isolated lithium adatom on an unsupported 2H-WSe₂ monolayer by dielectric-dependent range-separated hybrid r2SCAN (remark: a charge is only barely stable) -> most stable charge with Fermi level in mid gap 1 e, highest stable charge 1 e, lowest stable charge -1 e
Mo-site Nb in free-standing 2H-MoS₂ single layer by dielectric-dependent range-separated hybrid r2SCAN -> most stable charge with Fermi level in mid gap -1 e, highest stable charge 1 e, lowest stable charge -1 e